According to rVV10, C6H4N2O4 (P21/c) (at 1.5 GPa) (remark: doubtful) has an effective mass of electrons of 2.75 m0.
According to PBEsol+SOC, Co1 Cu3 Ni2 Pd2 (No. 99) has a DOS within ~0.2 eV of E$_{F}$ of 0.927 states/eV per atom, a largest local magnetic moment (spin contribution) of 1.878 μB and a maximum on-site orbital magnetic moment (absolute value) of 0.114 μB.
At the HSE06 level, potassium hexaiodotellurate (No. 87) (remark: doubtful) shows a directionally averaged hole effective mass (harmonic mean) of 1.049 m0.
According to HISS, C4H5BrClN3 (P-1) (+4.5% biaxial strain in the (001) plane, other dimensions held) has a theoretical energy gap of 4.14 eV.
According to AM05, Mn1 Pt9 Zr2 (No. 123) has a DOS within ~0.4 eV of E$_{F}$ of 0.547 states/eV per atom, an electron spin polarization in an energy window around E$_{F}$ of 20.36 % and a largest local magnetic moment (spin contribution) of 3.884 μB.
According to HSE06, Co1 Ir1 Rh1 V1 (No. 47) (under 8 GPa) has a DOS within ~0.2 eV of E$_{F}$ of 0.332 states/eV per atom and a mean carrier speed at the Fermi energy of 5.866 10⁵ m/s.
According to r2SCAN, Cr1 Mn2 Pt1 (No. 225) (remark: doubtful) has a largest local magnetic moment (spin contribution) of 3.987 μB.
According to DD-RSH-CAM, phosphoric acid (No. 8) has a theoretical energy gap of 11.08 eV.
According to SCAN+rVV10, CsScSSe (R3m) has a directionally averaged hole effective mass (harmonic mean) of 0.484 m0.
At the PBEsol level, CaTiPb2O6 (P4mm) (on the lattice of BaTiPb2O6) shows a directionally averaged hole effective mass (harmonic mean) of 0.804 m0.
According to GW (G₀W₀@r²SCAN), As4 B2 Ga3 Sb1 (No. 8) has a theoretical direct band gap of 1.312 eV.
At the rVV10 level, ordered Ti$_{0.25}$Zr$_{0.75}$S$_{0.25}$Se$_{1.75}$ (No. 156) shows an average volume per atom of 24.8 A^3/atom.
At the PBEsol+SOC level, Fe1 Ni4 Sn1 Zn2 (No. 123) (remark: not the ground state) shows a DOS within ~0.2 eV of E$_{F}$ of 0.750 states/eV per atom, a largest local magnetic moment (spin contribution) of 2.779 μB and a maximum on-site orbital magnetic moment (absolute value) of 0.080 μB.
At the HSE06 level, Bi1 La1 O4 (No. 15) (-1% [010] uniaxial strain) shows a theoretical direct band gap of 2.666 eV, an energy difference ΔE with respect to the unstrained lattice of 0.741 meV atom⁻¹ and a longitudinal stress in uniaxial tension (+) or compression (−) of -1.281 GPa.
At the PET-OMat-S (machine-learned potential) level, Al2 C3 Ta5 (No. 166) shows a bulk modulus B$_{0}$ of 205 GPa.
At the WC level, NbIr8 (I4/mmm) shows a DOS within ~0.2 eV of E$_{F}$ of 0.875 states/eV per atom.